Simulation summary

MgTiBr₆ (R-3) | DFT-HSE06 | Debye temperature from elastic constants 220.0 K